Simulation summary

AgCO3 [R-3c], +1% biaxial strain in the (0001) plane by OFR2 => calculated bandgap energy 0.0 eV
alpha-PbO2-type MgH<sub>2</sub>, uniaxial strain ∥ [010]: +1.6% by vdW-DF-cx => calculated bandgap energy 3.8 eV